{"compound": "NH2/OH/NH-terminated a-Si2N2O (1.7, 3.4 and 3.4 groups/nm², respectively)", "system": "etch step (*NH)2(*O)Si(OH) + HF(g) → (*NH)2SiF(OH) + *OH (HF breaking the Si-O back bond), attack on the 1.66 Å bond of the Si with pre-reaction bonds to O (1.62, 1.66 Å) and N (1.70, 1.73 Å), in a cell of 1.18 nm²", "method": "r2SCAN+rVV10", "remark": "one patch of a glass that a learned potential made; one site of one small amorphous model; the surface is metastable, as it has a lower form", "Hirshfeld charge at the saddle point on the Si atom taking part in the reaction [e]": 0.52, "Hirshfeld charge at the saddle point on the F atom taking part in the reaction [e]": -0.26, "Hirshfeld charge at the saddle point on the H atom taking part in the reaction [e]": 0.14}